Computed values

According to the Wannier-Mott model (on r2SCAN's masses and permittivity), GaSi2P in No. 160 (remark: by the Wannier-Mott model) has a calculated exciton binding energy included in the optical gap of 0.01 eV.